Crystal	Space group	Case	Theory	Mean atomic volume [Å³ per atom]
orthorhombic CoNiAs2	No. 58	spin polarization neglected	r²SCAN	13.8